formula	case	theory	remark	log10 A (s⁻¹), reaction from the adsorbed state, 250 °C	base-10 logarithm of the unimolecular rate constant from the adsorbed state in s⁻¹ at 250 °C
amorphous SiO$_{2}$ with 4.1×10¹⁴ OH/cm²	reaction O-[C4H12NSi]* + Mo(NtBu)2(NMe2)2 → O-Mo(NtBu)2(NMe2)* + [C4H12NSi]NMe2 (Mo(NtBu)2(NMe2)2 = bis(tert-butylimido)bis(dimethylamido)molybdenum) at a full inhibitor layer of bis(dimethylamino)dimethylsilane (bound by SiMe2(NMe2)2 + H* → SiC4H12N* + C2H7N; 2.1 per nm²), less one molecule per cell,, supercell area 1.45 nm², p$_{gas}$ = 10 Pa	transition-state theory on r2SCAN+rVV10	not checked against measurements; one patch of a glass that a learned potential made; the reference layer relaxed to a lower form; the slab has a lower form; with estimated vibrations	7.8	-7.7